Simulation summary

HSE06 on r2SCAN geometries predicts that an In atom (bonded to 6 O; 2.65 Å from the defect) at interstitial H (charge -1; as a hydroxyl; nearest metals In at 2.6 Å, In at 2.7 Å, In at 2.7 Å, In at 3.2 Å and In at 3.2 Å) in In2O3 with an amorphous structure (remark: such values missed their lab check, which had only other elements; a learned potential made the glass; it may ionize in a larger cell; metals trap two of the electrons, and in HSE06 such forms are almost never as stable as charge +1; includes a lasting rearrangement of the glass) has a ¹¹⁵In quadrupolar coupling constant C_Q of -228 MHz.

DFT (r2SCAN) gives an O atom (bonded to 1 In and 2 Ga; 3.78 Å from the defect) at interstitial H (charge -1; as a hydroxyl; nearest metals In at 2.5 Å, In at 2.7 Å, Zn at 2.7 Å, In at 2.7 Å and In at 2.9 Å) in low-density non-crystalline InGaZnO4 (mass density 5.53 g/cm³) (remark: such values missed their lab check; a learned potential made the glass; metals trap two of the electrons, and in HSE06 such forms are almost never as stable as charge +1; includes a lasting rearrangement of the glass) a ¹⁷O QCC (C_Q) of 5.44 MHz and an asymmetry η_Q of the quadrupole coupling tensor of 0.79.

RPBE on r2SCAN geometries predicts that Mg diffusing by the vacancy mechanism in nickel monoaluminide in Pm-3m, cubic (substitutional on the Ni site, paired with V_Ni) (remark: not checked against measurements; an upper bound; activation energies built on it missed their lab check) has a migration energy for three-dimensional diffusion of 2.45 eV and an energy of the highest solute–vacancy exchange transition state above the lowest-energy solute–vacancy pair of 1.14 eV.

DD-RSH-CAM predicts that Cr_B in zinc blende boron arsenide has a nearest-neighbor Cr-As distance (charge state +1) of 2.30 Å, a Cr displacement from the ideal lattice site, charge state +1 of 0.20 Å, a nearest-neighbor Cr-As distance (charge state 0) of 2.30 Å, a Cr displacement from the ideal lattice site, charge state 0 of 0.13 Å, a nearest-neighbor Cr-As distance (charge state -1) of 2.30 Å and a Cr displacement from the ideal lattice site, charge state -1 of 0.12 Å.

transition-state theory on HSE06-D3(BJ)//r2SCAN+rVV10 gives the reaction [C6H5S]* + HfCl4 → Cl* + [C6H5S]HfCl3 at a full inhibitor layer of benzenethiol (bound by PhSH + OH* → C6H5S* + H2O; 4.2 per nm²), less one molecule per cell, on amorphous HfO2 surface bearing 6.7 OH groups per nm² (1.19 nm² surface unit cell, gas-phase pressure of 10 Pa) (remark: not checked against measurements; from a constrained structure, not a true saddle; in the adsorbed product the ligand only bridges to the surface; one patch of a glass that a learned potential made; the products lie above the transition state; with estimated vibrations) a base-10 logarithm of the per-site net rate in s⁻¹ at 150 °C, assuming no competing reactions of -0.4, a base-10 logarithm of the per-site net rate in s⁻¹ at 250 °C, assuming no competing reactions of 3.0 and a base-10 logarithm of the per-site net rate in s⁻¹ at 350 °C, assuming no competing reactions of 3.4.

PBEsol ΔSCF on r2SCAN+rVV10 geometries gives an O atom (bonded to C, and to Ir of the surface) of intact adsorbed Mo(CO)6 on 0.25 ML O(fcc)/Ir(111)-(2×2) (0.98 nm⁻² coverage) (remark: not checked against measurements; partly dissociated, with a bond stretched by over 18%; at best metastable, as a reacted form is lower; a bond of the surface opens) an O 1s XPS chemical shift (work function of the adsorbate-free surface added) from O bound to C in gas-phase molybdenum hexacarbonyl of -2.25 eV.

r2SCAN+rVV10 predicts that charge-compensated Mo-doped monoclinic ZrO2 (P21/c) with Mo on 6.25% of the metal sites and metal vacancies on 3.12% of the metal sites (zero pressure, one Zr29Mo2O64 SQS) has an average Born effective charge of Mo of 6.28 e, an average Born effective charge of Zr of 5.35 e and an average Born effective charge of O of -2.62 e.

r2SCAN+rVV10 predicts that Mg/Si co-doped zinc-blende AlN (16.7% Mg and 16.7% Si, as fractions of cation sites) (zero pressure, one Al32Mg8Si8N48 SQS) (remark: not checked against measurements) has a lattice parameter a of 4.378 Å.

r2SCAN+rVV10 gives isolated Ti atom on free-standing monolayer 1H-MoS2 stretched biaxially by 6%, with two closest-spaced S vacancies on opposite faces (remark: not checked against measurements; the saddle is unconfirmed; assumes that the spin changes freely; leaving the opening costs more) a cross-layer diffusion barrier starting at the landing site of 1.14 eV.

ωB97M-V/C-PCM//B3LYP-D4 predicts that the aqueous cleavage of the Si-Si bond of Si(OH)-Si at a corner of a ten-atom cage cut from silicon and capped with H, as on a (111) face (a cluster model of silicon) by HF (3 extra explicit H2O, [etchant] = 1 M, associative pathway) (remark: this method missed its lab check; no saddle was found, so a constrained structure stands in for it) has a ΔG(separated reactants → TS2) for Si–Si bond cleavage at 25 °C of 98.1 kJ/mol.

DFT (r2SCAN) gives polar orthorhombic (Pca21) ZrO2 with Gd on 3.12% of the cation sites and Nb on 3.12% of the cation sites (stress-free, one quasi-random Zr30GdNbO64 cell, uniform polarization reversal with the polar and spacer layers swapping roles) (remark: the same calculation in r2SCAN+rVV10 missed its lab check; another path to the same state is lower; real films switch at far lower fields) an intrinsic E_c from the steepest slope of the path (forward) of 11.8 MV/cm and a backward intrinsic coercive field (maximum-slope estimate from the switching path) of 11.9 MV/cm.

r2SCAN on r2SCAN+rVV10 geometries gives a C atom (bonded to 3 H and Hf) of intact adsorbed HfCp2Me2 on p(2×1)-O/Mo(110) (0.5 ML, threefold hollow) (0.89 nm⁻² coverage) (remark: at best metastable, as a reacted form is lower) a Bader effective charge of carbon in the ground state of -0.52 e.